Simulation summary

- ordered W₀.₅Mo₀.₅N (#164): r2SCAN+D3(BJ) average DOS within approximately ±0.2 eV of the Fermi level 0.421 states/eV per atom, mean magnitude of the group velocity on the Fermi surface 7.658 10⁵ m/s
- NiCoGeSi, (001)-oriented film, about 9 Å thick (on the ordered crystal's own axes), with Pt for the outermost Co: DFT (PBE) average DOS within approximately ±0.2 eV of the Fermi level 0.466 states/eV per atom
- Ta₂C, (10-10)-oriented film, about 11 Å thick, with Mo for the outermost Ta: rev-vdW-DF2 average DOS within approximately ±0.2 eV of the Fermi level 0.612 states/eV per atom
- NiRuSi₄ (101) (#123), 6.4 Å film: DFT (PBEsol) average DOS within approximately ±0.2 eV of the Fermi level 0.419 states/eV per atom
- SnCdSb₂ (#160): DFT (PBE) average DOS within approximately ±0.2 eV of the Fermi level 0.239 states/eV per atom, mean magnitude of the group velocity on the Fermi surface 4.322 10⁵ m/s
- ZrS, (10-10) film, about 12 Å thick: DFT (PBEsol) average DOS within approximately ±0.2 eV of the Fermi level 0.540 states/eV per atom
- α-Hf (10-10), 13.9 Å film: DFT (r2SCAN) average DOS within approximately ±0.2 eV of the Fermi level 1.137 states/eV per atom
- TaNi3 (Pmmn), (100) surface, 6.4 Å film: DFT (PBE) average DOS within approximately ±0.2 eV of the Fermi level 0.476 states/eV per atom